DFT results

Ru3Ag2Cu2 (space group I4mm) by TPSS (remark: doubtful: it includes the strain energy of another functional's geometry) -> formation energy 0.3 eV per atom
YPd2 (space group Fd-3m) by HSE06 -> formation energy -0.9 eV per atom
Rb2LiCdF6 (space group Fm-3m) by PET-MAD-S 1.6 (machine-learned potential) -> formation energy -2.6 eV per atom
AgCu7 (space group Fm-3m) by LDA -> formation energy 0.1 eV per atom
ZrSi7C3Ge5 (space group R3m) by PET-MAD-S 1.6 (machine-learned potential) -> formation energy 0.2 eV per atom
Sr2TaNbO7 (space group Amm2) by r²SCAN -> formation energy -3.3 eV per atom
CoCuAl (space group I4mm) by MACE-MPA-0 (machine-learned potential) -> formation energy -0.2 eV per atom
LaZrNbO6 (space group P-31c) by TM -> formation energy -3.3 eV per atom